Formula; Symmetry; Case; Method; Remark; Result
In2GaAlO6; P-6m2; +0.5% biaxial strain in the (0001) plane; GGA-PBEsol; -; "unit cell dimension a 3.310 Å; lattice parameter c 11.93 Å; density 6.197 g/cm^3; mean nearest-neighbour (NN) spacing 1.965 Å; shortest center-to-vertex distance in the In coordination polyhedron 2.186 Å; maximum first-shell bond length around indium 2.187 Å"
Cu2SeSO8; Amm2; -; GGA-PBEsol; -; "unit cell dimension a 6.480 Å; cell length b 5.384 Å; lattice parameter c 7.873 Å; density 4.426 g/cm^3; mean nearest-neighbour (NN) spacing 1.637 Å; shortest center-to-vertex distance in the Se coordination polyhedron 1.659 Å"
Nb-W-Mo compound NbW2Mo; Cmm2; -1% biaxial strain parallel to (010); GGA-PBEsol; -; "unit cell dimension a 3.139 Å; cell length b 4.535 Å; lattice parameter c 8.889 Å; density 14.61 g/cm^3; mean nearest-neighbour (NN) spacing 2.698 Å; shortest center-to-vertex distance in the W coordination polyhedron 2.677 Å"
Ba2Sc4HfZrO12; Pm; pressure: 16 GPa; GGA-PBEsol; -; "unit cell dimension a 5.257 Å; cell length b 7.979 Å; lattice parameter c 5.509 Å; density 6.584 g/cm^3; mean nearest-neighbour (NN) spacing 2.074 Å; shortest center-to-vertex distance in the Ba coordination polyhedron 2.427 Å"
WTiCN; P-3m1; -0.75% biaxial strain parallel to (0001); GGA-PBEsol; -; "unit cell dimension a 2.890 Å; lattice parameter c 11.08 Å; density 10.68 g/cm^3; mean nearest-neighbour (NN) spacing 2.147 Å; shortest center-to-vertex distance in the W coordination polyhedron 2.152 Å; maximum first-shell bond length around tungsten 2.216 Å"
In-Ga compound In3Ga; Cmmm; pressure: 1 GPa; GGA-PBEsol; -; "unit cell dimension a 4.520 Å; cell length b 4.884 Å; lattice parameter c 8.408 Å; density 7.411 g/cm^3; mean nearest-neighbour (NN) spacing 3.028 Å; shortest center-to-vertex distance in the In coordination polyhedron 2.966 Å"
Rb2FCl; Pma2; -; GGA-PBE; -; "unit cell dimension a 6.301 Å; cell length b 6.451 Å; lattice parameter c 6.505 Å; density 2.831 g/cm^3; mean nearest-neighbour (NN) spacing 2.856 Å; shortest center-to-vertex distance in the Cl coordination polyhedron 3.167 Å"
Mn6SnGe; P4/mmm; -; GGA-PBE; not the ground state; "unit cell dimension a 5.440 Å; lattice parameter c 3.582 Å; density 8.160 g/cm^3; mean nearest-neighbour (NN) spacing 2.597 Å"